H-terminated Ge(001)-(2×1), reaction GeCl2(g) + H* → GeHCl2* (insertion in a surface bond) at a surface Sn atom next to Ge, 2.56 nm² supercell / r2SCAN+rVV10 / new Ge-Sn bond length in the product: 2.62 Å / new Ge-H bond length in the product: 1.53 Å